First-principles data

compound	case	functional	remark	sum of Al atomic spin populations [electrons]	sum of C atomic spin populations [electrons]	sum of O atomic spin populations [electrons]
α-Al2O3	C_O, spin-1/2 center with charge +1 and roughly C1 symmetry	PBEsol on HSE06 geometries	this charge is never the stable one	0.11	0.63	0.26